First-principles data

Compound, Space group, Case, Theory, Outer atoms move out from slab middle (Cr) [Å]
YCr2Si2, I4/mmm, "(103) surface, ending in Cr over Si", r2SCAN meta-GGA, -0.11